Simulation summary

pristine Mo(110), surface Mo atom (bonded to 10 Mo, and to O of the adsorbate; level with the adsorbate-free surface's top heavy atom; one of 3 alike) beside intact adsorbed CF3COOH, at a coverage of 0.89/nm² / RPBE ΔSCF on r²SCAN+rVV10 geometries (remark: its lab check passed, but had no case like this) / Fermi-referenced Mo 3d5/2 XPS binding energy calibrated to a single measured peak: 227.83 eV / XPS chemical shift of Mo 3d5/2 from the substrate component: -0.07 eV